Compound	Case	Method	Remark	Energy of the S = 1/2 state relative to the S = 3/2 state [kJ mol⁻¹]
gaseous Ir(NH2)2F4	-	ωB97M-V//ωB97X-D3(BJ)	the doublet is spin-contaminated, so the true gap may be twice this; strong spin-orbit coupling is left out	33.3
gaseous Co(CH3N(CH3)NH)(acac)	acac: acetylacetonate	ωB97M-V//ωB97X-D3(BJ)	a ground state's spin is unsure	1.7
gaseous Ru(OOH)F4	-	PW6B95-D3(BJ)//ωB97X-D3(BJ)	-	-0.7